marcasite-type NiSe2 | r²SCAN | net moment: 0.00 μB per atom
HfNb2C3 (C2/m), (131) surface | r²SCAN | work function: 3.41 eV